Simulation summary

r²SCAN run on Mg₂Ir₃PtSn₄ [P4̄m2, no. 115] finished: G-modulus = 25.1 GPa, modulus of elasticity = 70.4 GPa, Poisson's ratio = 0.40, theoretical density = 10.5 g/cm^3, bulk modulus = 118 GPa, universal anisotropy index A^U = 1.1
r²SCAN run on Mg₃Zr₂ [R3̄m, no. 166] finished: G-modulus = 18.0 GPa, modulus of elasticity = 48.7 GPa, Poisson's ratio = 0.35, theoretical density = 3.64 g/cm^3, bulk modulus = 54.8 GPa, universal anisotropy index A^U = 41
r²SCAN run on LaSc₂Zn₉ [R3̄m, no. 166] finished: G-modulus = 48.0 GPa, modulus of elasticity = 122 GPa, Poisson's ratio = 0.26, theoretical density = 6.58 g/cm^3, bulk modulus = 86.2 GPa, universal anisotropy index A^U = 0.08
r²SCAN run on ZrCoRu₂B [P4/mmm, no. 123] finished: G-modulus = 126 GPa, modulus of elasticity = 318 GPa, Poisson's ratio = 0.26, theoretical density = 9.16 g/cm^3, bulk modulus = 223 GPa, universal anisotropy index A^U = 0.38
r²SCAN run on Ba₂Mg₃In₄Al [P4̄m2, no. 115] finished: G-modulus = 22.7 GPa, modulus of elasticity = 56.9 GPa, Poisson's ratio = 0.25, theoretical density = 4.83 g/cm^3, bulk modulus = 37.9 GPa, universal anisotropy index A^U = 0.24
r²SCAN run on Y₅Rh [C2/m, no. 12] finished: G-modulus = 27.2 GPa, modulus of elasticity = 68.6 GPa, Poisson's ratio = 0.26, theoretical density = 5.22 g/cm^3, bulk modulus = 46.8 GPa, universal anisotropy index A^U = 0.35
r²SCAN run on HfZr₂Pd₄P₄ [Pm, no. 6] finished: G-modulus = 67.5 GPa, modulus of elasticity = 176 GPa, Poisson's ratio = 0.30, theoretical density = 8.18 g/cm^3, bulk modulus = 147 GPa, universal anisotropy index A^U = 0.27
r²SCAN run on Tm₂NiAs₂ [P6₃/mmc, no. 194] finished: G-modulus = 55.3 GPa, modulus of elasticity = 142 GPa, Poisson's ratio = 0.28, theoretical density = 9.22 g/cm^3, bulk modulus = 105 GPa, universal anisotropy index A^U = 0.16